Computed values

Compound	System	Functional	Remark	Calculated band gap change of the undoped host at the same electron concentration in a jellium background [eV]	Absorption-edge blueshift for the pristine host with as many added electrons and a uniform compensating background [eV]	Optical mass m_opt with the donors replaced by host atoms and jellium at the same free-electron count [m0]	Bare plasma frequency ω_p of the dopant-free host with equally many electrons in jellium [eV]
bromine-doped cubic ZnS (space group F-43m), 1.56% S-site substitution, 4.0×10²⁰ cm⁻³	periodic array of neutral dopants, at the undoped r2SCAN lattice, no spin-orbit coupling	TASK on r2SCAN geometries	the same calculation in HSE06 missed its lab check	-0.028	0.679	0.397	1.18